Computed values

| Crystal | Symmetry | Case | Functional | Remark | Largest spin moment on one atom [μB] | Spin polarisation near the Fermi level [%] |
|---|---|---|---|---|---|---|
| μ-Nb6Co7 | R-3m | +2% uniaxial strain along [0001] | PBEsol | doubtful | 0.000 | -1.69 |